{"compound": "orthorhombic antipolar HfO2 (space group No. 61, Pbca) containing lanthanum on 18.8% of its cation sites and charge-balancing oxygen vacancies on 4.69% of its O sites", "system": "stress-free, Hf26La6O61 SQS supercell, one configuration", "method": "r2SCAN+rVV10", "remark": "not checked against measurements; the polar phase is strongly distorted; the antipolar phase is strongly distorted", "relative energy (polar Pca2_1 phase = 0) [meV per formula unit]": -29.9}